[r²SCAN+U, with HSE06's ε∞] monoclinic Na3SrFe2(PO4)3 in C2/c, monoclinic: highest Γ-point phonon frequency including LO–TO splitting = 1179 cm⁻¹, reciprocal effective permittivity for polarons (1/ε∞ − 1/ε0) = 0.258
[GGA-PBEsol] Zr3RuC in P4/mmm: D_calc = 7.77 g cm⁻³, decomposition energy ΔE_d (compound minus competing phases) = 81 meV/atom, total DOS at the Fermi energy = 0.74 per eV per atom